hybrid DFT (HSE06) run on Ba3Ti2O7(010) slab (Fmm2), top layer BaO, then TiO2, from the bulk band edges finished: ionization potential = 4.01 eV
hybrid DFT (HSE06) run on In2GeS4 (Pnma), (301) surface, ending in 2 S over 2 S and In, from the bulk band edges finished: electron affinity (EA) = 4.93 eV
DFT (r2SCAN) run on Ba2CaO2F2(103) slab (I4/mmm), top layer half a plane of O, then F, from the bulk band edges finished: ionization potential = 3.86 eV
DFT (r2SCAN) run on rocksalt TiN (Fm-3m), dilute S impurity (remark: it replaces N; with a chemical potential of -2.92 eV for the replaced atom) finished: dissolution energy from the elemental solute = 0.24 eV
r2SCAN+rVV10 with HSE06 band edges run on BiPS4 (Ibca), Bi_i defect, growth conditions giving the lowest defect formation energy (remark: further charges may be stable; From another starting structure this defect rearranged the whole cell, so a lower form exists, its energies are upper limits, and its levels may be wrong) finished: E_form (EF at midgap) = 0.05 eV
r2SCAN+U+rVV10 run on MnSn2I6 (P-31m) finished: calculated monolayer band gap = 2.50 eV, calculated monolayer direct band gap = 2.51 eV, calculated monolayer band gap with spin-orbit coupling = 2.39 eV
DFT (r2SCAN) run on CaP3(100) slab (P-1), top layer P, then P and, on the other side, top layer Ca, then P finished: average surface energy = 0.73 J/m^2, half the trace of the mean surface stress tensor (tensile positive) = 1.0 N/m
DFT (r2SCAN) run on Mo3Si4(110) slab (I4/mmm), top layer Mo3Si4, then Mo3Si4 finished: surface energy per unit area = 2.18 J/m^2
hybrid DFT (HSE06) run on ferroelectric orthorhombic HfO2, Y_Hf-La_Hf pair (remark: the host may rearrange around La_Hf–Y_Hf(+2); shallow levels aren't counted) finished: q_max (most positive stable charge) = 2 e
DFT (r2SCAN) run on Hf2Ti2N3(100) slab (C2/m), top layer half a plane of N, then Hf finished: WF = 5.00 eV
r2SCAN with HSE06 band edges run on Mo2O4(P2O7) (Pnma), H_i defect finished: (+/0) CTL above the VBM = 3.25 eV, (+/0) CTL below the CBM = 0.96 eV
DFT (r2SCAN) run on double perovskite Ba2YSbO6(100) slab (Fm-3m), top layer O, then 2 Ba, from the bulk band edges finished: electron affinity (EA) = -0.41 eV
r2SCAN+rVV10 run on Ba5Hf4S13(100) slab (I4/mmm), top layer Ba5Hf4S13, then Ba5Hf4S13, from the bulk band edges finished: electron affinity (EA) = 4.09 eV
DFT (r2SCAN) run on Ca2Pd3GaSi4(001) slab (P-4m2), top layer Ca, then Si finished: WF = 2.43 eV
r2SCAN with HSE06 band edges run on MgS (R3m), P_S defect, 3a (0, 0, 0.31) finished: unpaired electron number in the q = +3 state = 0.00, unpaired electron number in the q = +2 state = 1, unpaired electron number in the q = +1 state = 0.00, unpaired electron number in the q = 0 state = 1, unpaired electron number in the q = -1 state = 0.00
hybrid DFT (HSE06) run on CaZn2As2 (P-3m1), V_Zn defect finished: (0/-) CTL above the VBM = 0.01 eV, (0/-) CTL below the CBM = 1.27 eV, (-/2-) CTL above the VBM = 0.06 eV, (-/2-) CTL below the CBM = 1.22 eV
DFT (r2SCAN) run on Y2HfO5(110) slab (Cmcm), top layer 2 O, then O, from the bulk band edges finished: electron affinity (EA) = 1.39 eV
hybrid DFT (HSE06) run on NaInGe2O6 pyroxene(11-1) slab, top layer NaO, then Ge, from the bulk band edges finished: electron affinity (EA) = 3.76 eV
r2SCAN+rVV10 run on RbBaTaS4(100) slab (Pnma), top layer S (out of BaS), then Ba finished: depth of empty surface states below the conduction band minimum = 0.14 eV, tensile surface stress τ averaged over in-plane directions = 0.2 N/m
r2SCAN+rVV10 run on K2PtCl6-type Rb2ZrCl6(111) slab, top layer RbCl3, then Zr finished: out-of-plane displacement of outer chlorine atoms (positive away from the slab centre) = 0.01 Å, out-of-plane displacement of outer rubidium atoms (positive away from the slab centre) = -0.23 Å
r2SCAN+rVV10 run on Sr6NiIr (C2/m) finished: closest Sr–Ir contact distance = 2.92 Å, closest Sr–Ni contact distance = 2.96 Å
hybrid DFT (HSE06) run on Zn2GeSiN4 (P21), V_Ge defect finished: (-/3-) CTL above the VBM = 3.24 eV, (-/3-) CTL below the CBM = 0.92 eV, (3-/4-) CTL above the VBM = 3.59 eV, (3-/4-) CTL below the CBM = 0.57 eV
hybrid DFT (HSE06) run on SiC (P63mc), vacancy-mediated P diffusion on the Si sublattice, 4H, q=-2, unpaired electrons: 1 finished: migration barrier in the (0 0 1) plane = 3.56 eV, highest transition-state energy among solute hops = 3.56 eV
r2SCAN+rVV10 run on Cu0.375Ag0.625AlTe2 (I-42d), random alloy finished: average nearest-neighbor distance d(Cu–Te) = 2.59 Å, average nearest-neighbor distance d(Ag–Te) = 2.76 Å
hybrid DFT (HSE06) run on In4Se3 (Pnnm), I_Se defect, Wyckoff position 4g (0.36, 0.77, 0) finished: (+/0) CTL above the VBM = 0.60 eV, (+/0) CTL below the CBM = 0.00 eV
DFT (r2SCAN) run on BaSe2O5(011) slab (P21/c), top layer half a plane of O, then Se, O, O, Se, half a plane of O and O finished: occupied surface-state energy referenced to the valence band top = 0.41 eV, depth of empty surface states below the conduction band minimum = 0.12 eV, tensile surface stress τ averaged over in-plane directions = 0.1 N/m
DFT (r2SCAN) run on SrZnO2(001) slab (Pnma), top layer O, then SrZn, from the bulk band edges finished: electron affinity (EA) = 2.83 eV
DFT (r2SCAN) run on SmCuP2(101) slab (I4/mmm), top layer P, then P and Cu finished: WF = 5.01 eV
DFT (r2SCAN) run on BaGaSbO5 (C2/c), (110) surface, ending in O over Ba finished: out-of-plane displacement of outer oxygen atoms (positive away from the slab centre) = -0.15 Å
r2SCAN+rVV10 with HSE06 band edges run on KCu2NbSe4 (Ama2), F on Se's site, site 4b at 0.25 0.29 0.49 finished: emission FWHM at 300 K for hole capture in charge state 0 = 0.37 eV
DFT (r2SCAN) run on YCu4Au(100) slab (F-43m), top layer half a plane of Au, then 2 Cu finished: WF = 4.44 eV
r2SCAN+rVV10 with HSE06 band edges run on Rb2Se2 (P-62m), V_Rb defect, at (0.65, 0, 0.5), Wyckoff 3g, synthesis conditions most conducive to this defect (remark: further charges may be stable) finished: E_form at the VBM (q = 0) = 0.81 eV, E_form at the VBM (q = -1) = 2.00 eV